DFT results

We ran r²SCAN+rVV10 on glassy GeSeS (atomic ratio Ge:Se:S = 36:20:44) (remark: a learned potential made the glass) and found that its mass density ρm is 3.313 g/cm^3, its modulus of elasticity in tension is 18.5 GPa, its average number of nearest neighbors per atom is 2.69, its bond length (mean) is 2.288 Å and its formation energy per atom (E_form) is -0.254 eV atom⁻¹.
We ran r²SCAN+rVV10 on glassy Zn33.3Hf11.1O55.6 (remark: a learned potential made the glass) and found that its mass density ρm is 6.882 g/cm^3, its modulus of elasticity in tension is 105 GPa, its average cation coordination is 4.70, its bond length (mean) is 2.024 Å and its formation energy per atom (E_form) is -2.25 eV atom⁻¹.
We ran r2SCAN on melt-quenched amorphous CoHfB (atomic ratio Co:Hf:B = 78:13:9) (remark: a learned potential made the glass) and found that its mass density ρm is 9.991 g/cm^3, its average number of nearest neighbors per atom is 12.2, its bond length (mean) is 2.542 Å and its formation energy per atom (E_form) is -0.0308 eV atom⁻¹.
When amorphous Sb35Ge17Se48 is calculated with r²SCAN+rVV10 (remark: a learned potential made the glass), the mass density ρm is 5.134 g/cm^3, the modulus of elasticity in tension is 21.3 GPa, the average number of nearest neighbors per atom is 2.80, the bond length (mean) is 2.611 Å and the formation energy per atom (E_form) is -0.109 eV atom⁻¹.
When glassy Hf30.6Al4.9Si2.3O40.4N21.8 is calculated with r²SCAN+rVV10 (remark: a learned potential made the glass), the mass density ρm is 8.814 g/cm^3, the modulus of elasticity in tension is 156 GPa, the average cation coordination is 5.68, the bond length (mean) is 2.080 Å and the formation energy per atom (E_form) is -2.88 eV atom⁻¹.
We ran r²SCAN+rVV10 on glassy GeAsS (atomic ratio Ge:As:S = 35:26:39) (remark: a learned potential made the glass) and found that its mass density ρm is 3.868 g/cm^3, its modulus of elasticity in tension is 35.5 GPa, its average number of nearest neighbors per atom is 2.94, its bond length (mean) is 2.365 Å and its formation energy per atom (E_form) is -0.110 eV atom⁻¹.
We ran r²SCAN+rVV10 on glassy GeTe (atomic ratio Ge:Te = 29:71) (remark: a learned potential made the glass) and found that its mass density ρm is 5.396 g/cm^3, its modulus of elasticity in tension is 20.7 GPa, its average number of nearest neighbors per atom is 2.63, its bond length (mean) is 2.674 Å and its formation energy per atom (E_form) is 0.0646 eV atom⁻¹.
When glassy Al21Ti10.7Hf5.2O63.2 is calculated with r²SCAN+rVV10 (remark: a learned potential made the glass), the mass density ρm is 4.567 g/cm^3, the modulus of elasticity in tension is 150 GPa, the average cation coordination is 5.25, the bond length (mean) is 1.908 Å and the formation energy per atom (E_form) is -3.33 eV atom⁻¹.
When glassy Zn22Ge10.4Ga5.4Sn3.7O58.4 is calculated with r²SCAN+rVV10 (remark: a learned potential made the glass), the mass density ρm is 5.240 g/cm^3, the modulus of elasticity in tension is 87.7 GPa, the average cation coordination is 4.45, the bond length (mean) is 1.930 Å and the formation energy per atom (E_form) is -1.70 eV atom⁻¹.
When amorphous Ti62B20W18 is calculated with r2SCAN (remark: a learned potential made the glass), the mass density ρm is 7.357 g/cm^3, the average number of nearest neighbors per atom is 11.9, the bond length (mean) is 2.744 Å and the formation energy per atom (E_form) is -0.0944 eV atom⁻¹.
When glassy GeTeS (atomic ratio Ge:Te:S = 38:24:38) is calculated with r²SCAN+rVV10 (remark: a learned potential made the glass), the mass density ρm is 4.083 g/cm^3, the modulus of elasticity in tension is 24.1 GPa, the average number of nearest neighbors per atom is 2.74, the bond length (mean) is 2.414 Å and the formation energy per atom (E_form) is -0.135 eV atom⁻¹.
We ran r2SCAN on melt-quenched amorphous CoNb (atomic ratio Co:Nb = 89:11) (remark: a learned potential made the glass) and found that its mass density ρm is 8.911 g/cm^3, its average number of nearest neighbors per atom is 12.6, its bond length (mean) is 2.565 Å and its formation energy per atom (E_form) is 0.0896 eV atom⁻¹.
We ran r²SCAN+rVV10 on glassy La29.1Hf9.3Zr2O45.8N13.7 (remark: a learned potential made the glass) and found that its mass density ρm is 6.776 g/cm^3, its modulus of elasticity in tension is 79.7 GPa, its average cation coordination is 5.94, its bond length (mean) is 2.380 Å and its formation energy per atom (E_form) is -3.16 eV atom⁻¹.
When melt-quenched amorphous NiAlP (atomic ratio Ni:Al:P = 64:20:16) is calculated with r2SCAN (remark: a learned potential made the glass), the mass density ρm is 6.929 g/cm^3, the average number of nearest neighbors per atom is 11.7, the bond length (mean) is 2.506 Å and the formation energy per atom (E_form) is -0.437 eV atom⁻¹.
When amorphous Ge36As13Se28Te23 is calculated with r²SCAN+rVV10 (remark: a learned potential made the glass), the mass density ρm is 4.861 g/cm^3, the modulus of elasticity in tension is 23.8 GPa, the average number of nearest neighbors per atom is 2.86, the bond length (mean) is 2.520 Å and the formation energy per atom (E_form) is -0.0380 eV atom⁻¹.
When amorphous Co57Ni27B16 is calculated with r2SCAN (remark: a learned potential made the glass), the mass density ρm is 8.490 g/cm^3, the average number of nearest neighbors per atom is 12.1, the bond length (mean) is 2.413 Å and the formation energy per atom (E_form) is 0.0565 eV atom⁻¹.
We ran r2SCAN on melt-quenched amorphous FeCoB (atomic ratio Fe:Co:B = 65:24:11) (remark: a learned potential made the glass) and found that its mass density ρm is 7.750 g/cm^3, its average number of nearest neighbors per atom is 12.4, its bond length (mean) is 2.511 Å and its formation energy per atom (E_form) is 0.0487 eV atom⁻¹.
We ran r²SCAN+rVV10 on glassy GeS (atomic ratio Ge:S = 47:53) (remark: a learned potential made the glass) and found that its mass density ρm is 3.500 g/cm^3, its modulus of elasticity in tension is 32.4 GPa, its average number of nearest neighbors per atom is 2.90, its bond length (mean) is 2.351 Å and its formation energy per atom (E_form) is -0.188 eV atom⁻¹.
We ran a learned potential on glassy Mg26Si19.6O32.6N21.7 and found that its ρ_mass is 2.848 g/cm^3, its atomic density (N) is 85.35 atoms/nm³ and its mean coordination of the cations is 4.428.
When glassy La17.6Si17.2Y1.8O63.4 is calculated with a learned potential, the ρ_mass is 4.630 g/cm^3, the atomic density (N) is 68.03 atoms/nm³ and the mean coordination of the cations is 5.753.
When glassy Si31.7Ca5.2O52.4N10.7 is calculated with r²SCAN+rVV10 (remark: a learned potential made the glass), the mass density ρm is 2.473 g/cm^3, the modulus of elasticity in tension is 82.3 GPa, the average cation coordination is 4.19, the bond length (mean) is 1.791 Å and the formation energy per atom (E_form) is -2.64 eV atom⁻¹.
We ran r²SCAN+rVV10 on glassy Si38.3O32.1N29.6 (remark: a learned potential made the glass) and found that its mass density ρm is 2.768 g/cm^3, its modulus of elasticity in tension is 161 GPa, its average cation coordination is 4.01, its bond length (mean) is 1.691 Å and its formation energy per atom (E_form) is -1.93 eV atom⁻¹.
We ran r²SCAN+rVV10 on glassy SbTe (atomic ratio Sb:Te = 23:77) (remark: a learned potential made the glass) and found that its mass density ρm is 5.877 g/cm^3, its modulus of elasticity in tension is 21.3 GPa, its average number of nearest neighbors per atom is 2.55, its bond length (mean) is 2.906 Å and its formation energy per atom (E_form) is 0.0444 eV atom⁻¹.
We ran a learned potential on amorphous Si35Ta33Y32 oxide and found that its ρ_mass is 5.144 g/cm^3, its atomic density (N) is 71.58 atoms/nm³ and its mean coordination of the cations is 5.409.